Computed values

C5H10N2Se2 in C2/c was studied in HSE06+D3, where its calculated Eg (direct) equals 3.741 eV. Within SOGGA11, Cu4ReTe3Se in Cm (remark: doubtful: it includes the strain energy of another functional's geometry) is found to have a heat of formation of 0.13 eV atom⁻¹.